DFT results

interstitial H near the interface of SiO2 on Si0.75Ge0.25(110) strained to Si, 0.1 Å into the Si0.75Ge0.25 from interface 2, bonded to 1 O at charge +1, bonded to 1 Si at charge -1 by DFT-r2SCAN (remark: one site in one model; a metastable level in HSE06; the same calculation in HSE06 missed its lab check) → 0/-1 CTL relative to the Si0.75Ge0.25 VBM 0.07 eV